Simulation summary

- La8SiTe7 (Fm-3m): r2SCAN+rVV10 crystallographic density Dx 6.30 g cm⁻³, energy above the lowest-energy combination of other phases 2 meV/atom, cohesive energy per atom 5.27 eV/atom, DOS(EF) 0.55 per eV per atom
- Ca2BiI (R-3m): r2SCAN+rVV10 crystallographic density Dx 4.92 g cm⁻³, energy above the lowest-energy combination of other phases 25 meV/atom, cohesive energy per atom 3.46 eV/atom
- Ni5MnO6 (P-3m1): r2SCAN+U crystallographic density Dx 6.53 g cm⁻³, energy above the lowest-energy combination of other phases 8 meV/atom
- Li13Nb16O32 (P-3m1): r²SCAN crystallographic density Dx 5.62 g cm⁻³, energy above the lowest-energy combination of other phases 44 meV/atom, cohesive energy per atom 6.10 eV/atom, DOS(EF) 0.14 per eV per atom
- Rh6Sn5B2 (P-62m): r²SCAN crystallographic density Dx 9.69 g cm⁻³, energy above the lowest-energy combination of other phases -13 meV/atom, cohesive energy per atom 5.15 eV/atom, DOS(EF) 0.25 per eV per atom
- Fe2Cu (Fmmm): r²SCAN crystallographic density Dx 8.29 g cm⁻³, energy above the lowest-energy combination of other phases 35 meV/atom, cohesive energy per atom 4.37 eV/atom, DOS(EF) 0.60 per eV per atom
- SnP2O7 (P-1): r2SCAN+rVV10 crystallographic density Dx 3.68 g cm⁻³, energy above the lowest-energy combination of other phases -94 meV/atom, cohesive energy per atom 5.33 eV/atom
- KC3H3O4N2·H2O (Pnnm): r²SCAN crystallographic density Dx 1.86 g cm⁻³, energy above the lowest-energy combination of other phases 56 meV/atom, cohesive energy per atom 4.66 eV/atom
- Na4Ga3Ge3O12(OH) (R3c): r²SCAN crystallographic density Dx 3.36 g cm⁻³, energy above the lowest-energy combination of other phases 12 meV/atom, cohesive energy per atom 4.58 eV/atom
- VSiO3 (C2/c): r²SCAN crystallographic density Dx 4.05 g cm⁻³, energy above the lowest-energy combination of other phases 35 meV/atom, cohesive energy per atom 6.26 eV/atom
- Nd5NSe4 (R-3m): r²SCAN crystallographic density Dx 7.14 g cm⁻³, energy above the lowest-energy combination of other phases 46 meV/atom, DOS(EF) 0.38 per eV per atom
- SrSiC3 (P6/mmm): r²SCAN crystallographic density Dx 3.38 g cm⁻³, energy above the lowest-energy combination of other phases 26 meV/atom, cohesive energy per atom 6.06 eV/atom, DOS(EF) 0.29 per eV per atom